First-principles data

When RbKSn₂O₃ in R-3m, no. 166 is calculated with DFT-PBEsol, the effective mass of electrons is 0.26 m_e.
We ran DFT-PBE on a (001) slab of ordered Ge₀.₅Si₀.₅O₂ in P2₁/c, no. 14 (4.7 Å film) and found that its ionization energy is 8.07 eV.
We ran PW91 on Re2Cr in P-3m1 and found that its electronic density of states near the Fermi level (within about 0.2 eV) is 1.104 states/eV per atom.
When ordered AlP₀.₂₅As₀.₇₅ in Amm2, no. 38 is calculated with PW91, the effective mass of electrons is 0.31 m_e.
We ran SevenNet-l3i5 (machine-learned potential) on a neutral vacancy on the antimony sublattice (10-fold site) in InAu₂BiSb₂ in R3m, no. 160 (24-atom cell, from the pure elements) (remark: doubtful: it relaxed to a cell whose proportions differ from the given one's by over 8%) and found that its formation energy E_f is 0.08 eV.
In experiments on ZnO (P63mc), the ionisation energy is 7.92 eV. When the (001) surface of rock-salt ZnO in Fm-3m (6.5 Å film) is calculated with PBEsol+D3, the ionization energy is 4.81 eV.
When cadmium on the aluminum site in LaYAl₂O₆ in R32, no. 155 (1 in 8) is calculated with r2SCAN+rVV10, the substitution energy E_sub is 8.61 eV.
We ran PBE+D3(BJ) on Bi₂SSeTe in R3m, no. 160 and found that its lattice parameter a is 4.171 angstrom, its unit cell dimension c is 28.66 angstrom, its density is 7.572 g/cm³, its average nearest-neighbor distance is 2.948 angstrom and its avg. interlayer spacing is 9.555 angstrom.
We ran LAK on a neutral vacancy on the gallium sublattice (site 4 of 4) in ordered GaP₀.₅As₀.₅ in P2, no. 3 (32-atom cell, from the pure elements) (remark: doubtful: it includes the strain energy of another functional's geometry) and found that its formation energy E_f is 4.33 eV.
We ran MACE-MPA-0 (machine-learned potential) on GdAgS₂ in R3m, no. 160 and found that its isotropic shear modulus μ (Hill approximation) is 8.60 GPa, its modulus of elasticity (Hill average) is 23.96 GPa, its C11 is 74.10 GPa, its C12 is 43.54 GPa, its C13 is 25.13 GPa and its C33 is 35.77 GPa.
When In₄Al₃GaO₁₂ in R3, no. 146 is calculated with DFT-HSE06 (remark: doubtful: it includes the strain energy of another functional's geometry), the energy of mixing ΔE_mix (reference states: InAlO₃ and InGaO₃, both in space group R3c) is 3.718 meV/atom.
We ran DFT (LDA) on a neutral S vacancy (site 4 of 4) in HfZrS4 in P-3m1 (36-atom cell) (remark: doubtful) and found that its cell spin magnetic moment is 0.125 Bohr magnetons and its largest atomic spin magnetic moment is 0.019 Bohr magnetons.
We ran DFT-r2SCAN on a (001) slab of orthorhombic dicalcium stannide (14.4 Å film) and found that its work function is 3.23 eV.
Measurements on InGaP2 (R3m) find a band gap of 1.8 eV (spontaneously ordered sample, approximate value). We ran HSE06@PBE on CuPt-ordered InGaP2 in R3m and found that its theoretical lowest direct bandgap is 1.235 eV.
When a two-dimensional (2D) nanosheet of Cu₂Sb₂Se₅ in P-3m1, no. 164 (1 layer) is calculated with PBE+D3(BJ), the cleaving energy is 0.47 J m-2.
We ran DFT-PBEsol on indium on the strontium site in cubic strontium difluoride in Fm-3m, no. 225 (1 in 8) and found that its cell spin magnetic moment is 1 Bohr magnetons and its largest atomic spin magnetic moment is 0.433 Bohr magnetons.